First-principles data

We ran r²SCAN on an O atom (bonded to 3 In; 2.75 Å from the defect) at an O vacancy holding one H (charge +1; as H on metal; the missing O was bonded to 1 In and 3 Ga; nearest metals Ga at 2.0 Å, Ga at 2.3 Å, Ga at 2.4 Å, In at 2.5 Å and Ga at 3.7 Å) in non-crystalline InGaZnO4 (remark: not checked against measurements; a learned potential made the glass; without the cell's charged background, about 0.2 eV higher per unit of positive charge; with the core hole its sign may differ) and found that its O 1s XPS binding energy shift (initial-state approximation) referenced to the mean of all O sites in the defect-free film is -0.51 eV and its change in the atom's initial-state O 1s binding energy on introducing the defect is 0.05 eV.